Computed values

TiRuGa (No. 189) was studied in DFT (PBEsol), where its lowest Γ-point phonon frequency excluding acoustic modes (imaginary reported as negative) equals 104.6 cm^-1.
Mg5SSeTe3 (No. 160) (-0.8% strain applied along the [0001] axis) was studied in r2SCAN meta-GGA, where its lowest Γ-point phonon frequency excluding acoustic modes (imaginary reported as negative) equals 29.44 cm^-1, its mean clamped-ion dielectric constant equals 4.669, its long-wavelength index of refraction (isotropic average) equals 2.161 and its birefringence n∥ − n⊥ relative to the optic axis equals -0.011.